Calculated properties

HSE06-D3(BJ)//r²SCAN+rVV10 with a CCSD(T) cluster correction run on OH-terminated SiO2(101) (α-cristobalite, single silanols, 4.9 OH nm⁻²), etch step (*O)SiF(CH3)2 + H2O(g) → *OH + SiF(CH3)2(OH)(g) (H2O breaking the last Si-O back bond), simulation box with 1.63 nm² in-plane area (remark: r2SCAN+rVV10 missed its lab check on barriers) finished: Ea (from the adsorbed state) = 1.72 eV, relative TS energy (separated reactants = 0) = 1.08 eV, reverse barrier from the adsorbed products = 1.34 eV